Computed values

At the HSE06 level, cubic ZnCuNiMg in F-43m (pressure: 7.5 GPa) shows a lowest q = 0 optical phonon frequency ν_opt (minus sign if imaginary) of 152.5 1/cm.
At the M08-HX level, tetragonal Al2GaP2As in I-4m2 (+1.5% [110] uniaxial strain) shows a calculated Eg of 4.08 eV.